r2SCAN+rVV10 gives a film of hexagonal InN(11-20) on hexagonal MoS₂(0001) a W_sep of 0.47 J m⁻², a shortest interatomic distance across the interface of 2.87 Å and a dipole-induced potential shift at the interface of 0.28 eV.
r2SCAN+rVV10 with HSE06 band edges gives a cubic BeTe(110)/cubic ZnS(110) stack (remark: this method missed its lab check) an electron barrier from the substrate into the film of 0.70 eV.
r2SCAN with hybrid band edges predicts that the 4H-SiC/a-Lu₂Si₂O₇ interface (remark: a learned potential made the glass; this method failed a lab check: barrier for electrons) has an electron barrier from the semiconductor into the insulator of 1.589 eV.
r2SCAN+rVV10 predicts that a film of tetragonal LaOF(001) on cubic RuAl(100) (remark: carriers leaked into the film; an idealized interface; this method failed its lab check) has a frozen-ion A/C of the interface of -3.1 m²/F and a clamped-ion equivalent oxide thickness change ΔEOT of -1.1 Å.
r2SCAN+rVV10 gives ThO₂(111) with a CuZn(110) overlayer an equilibrium interfacial distance d_0 of 2.38 Å.
DFT (r2SCAN) gives amorphous Mg0.6Ca0.4O1 on 4H-SiC (remark: a learned potential made the glass) an insulator density of 2.867 g/cc and a gate dielectric optical permittivity ε_opt of 3.074.
r2SCAN+rVV10 with HSE06 band edges gives a cubic ZnSe(100)/tetragonal InGaP₂(001) [zincblende (100)] stack, fit 4 (remark: not checked against measurements) a hole barrier from the film into the substrate of -0.13 eV and an electron barrier from the substrate into the film of 0.43 eV.
r2SCAN+rVV10 with HSE06 band edges gives tetragonal FePd(001) on a cubic TlCl(100) substrate (remark: this method failed a lab check: a barrier's change between two metals on one substrate) a Schottky barrier height for electrons of 0.88 eV and a Schottky barrier height for holes of 1.38 eV.
r2SCAN+rVV10 gives a film of orthorhombic CaAg(001) on cubic AlAs(110) a shortest interatomic distance across the interface of 2.58 Å and a dipole-induced potential shift at the interface of -1.48 eV.
DFT (r2SCAN) gives a film of VSi₂ on Si(111), with interfacial S a specific interfacial energy of 1.68 J m⁻².
r2SCAN with HSE06 band edges predicts that HfGe on 3C-SiC(110) (remark: this method failed its lab check) has a Schottky barrier height for electrons of 0.78 eV and a Schottky barrier height for holes of 1.44 eV.
DFT (r2SCAN) predicts that Sb substituting for N at the Pd(001)/GaN(0001) interface (areal density 0.71 × 10¹⁴ cm⁻²) (remark: an idealized interface; this method failed its lab check on Si and Ge) has a dopant-induced shift of the electron Schottky barrier of -0.12 eV.